DFT results

Task: estimate the MS2 result for ordered In0.2Ga0.4Al0.4P0.6Sb0.4 (C2, No. 5) (remark: doubtful: it includes the strain energy of another functional's geometry).
Answer: excess enthalpy over a mechanical mixture of Imm2 In3Al2P3Sb2 and Imm2 Ga3Al2P3Sb2 3.184 meV atom⁻¹